Simulation summary

Within PBE, ordered W<sub>0.5</sub>Mo<sub>0.5</sub>O<sub>2</sub> (space group Cmmm) (remark: without LO-TO splitting) is found to have a highest zone-center phonon of 698 cm⁻¹.
Within PBEsol, CdMnSSe (space group Cm) (-0.5% biaxial strain in the (001) plane) is found to have a magnetic moment of 1.25 μB per atom.
Within AM05, GeC (germanium carbide) (space group Pm) (remark: doubtful: it includes the strain energy of another functional's geometry) is found to have a formation energy of 0.71 eV per atom.
Within MACE-MPA-0+D3(BJ) (machine-learned potential), YScO<sub>3</sub> (yttrium orthoscandate) (space group P3m1) is found to have a volume of 12.4 Å³ per atom.
Within PBEsol, defect chalcopyrite HgGa2Se4 (space group I-4) (-0.75% uniaxial strain along [001]) (remark: doubtful) is found to have a static dielectric constant of 13.4.
HfTaNi<sub>6</sub> (space group P-6m2) (+2% biaxial strain in the (11-20) plane) was studied in MACE-MPA-0 (machine-learned potential), where its energy relative to the unstrained cell equals 10.82 meV/atom and its mean in-plane stress, positive in tension equals 6.794 GPa.
AlSb (space group Cmcm) (+3% uniaxial strain along [010]) was studied in PBEsol, where its density of states within about 0.2 eV of the Fermi level equals 0.375 states/eV per atom and its uniaxial stress, positive in tension equals 1.510 GPa.
Within PBE, SnSi<sub>3</sub>CGe<sub>3</sub> (space group Cm) (-0.75% biaxial strain in the (001) plane) (remark: doubtful: the gap is so narrow that the bands may be inverted) is found to have a hole mass (harmonic mean over directions) of 0.171 m_e.
BaFe<sub>2</sub>HfO<sub>6</sub> (space group R3) (-1.2% biaxial strain in the (0001) plane) was studied in PET-OMat-S+D3(BJ) (machine-learned potential), where its volume equals 12.4 Å³ per atom.
Mg17Eu2Ir4 (space group I-42m) was studied in PBE+U, where its lattice constant a equals 10.09 Å and its lattice constant c equals 9.995 Å.
CsLuTi<sub>2</sub>O<sub>6</sub> (space group Amm2) (at 1.5 GPa) was studied in AM05, where its hole mass (harmonic mean over directions) equals 1.512 m_e.
Ca<sub>2</sub>DyCoSb<sub>3</sub> (space group Pnma) was studied in PBE, where its lattice constant a equals 12.37 Å, its lattice constant b equals 4.477 Å and its lattice constant c equals 13.95 Å.
A sheet of Bi2ScIn3Sb2Te12 (+3% biaxial strain in its plane) was studied in HSEsol, where its calculated band gap equals 0.57 eV.
Within PBEsol, MoZr<sub>2</sub>TiSi<sub>8</sub> (space group Amm2) (on the lattice of HfZr2TiSi8) is found to have a density of states within about 0.4 eV of the Fermi level of 0.469 states/eV per atom.
ordered Mg<sub>0.5</sub>Zn<sub>0.5</sub>O (space group Pmmn) (+2.4% uniaxial strain along [001]) was studied in rigid-ion Morse (force field), where its energy relative to the unstrained cell equals 4.284 meV/atom and its uniaxial stress, positive in tension equals 6.047 GPa.
CaC2-type barium dioxide was studied in GW (G0W0@PBE), where its calculated smallest direct gap equals 4.005 eV.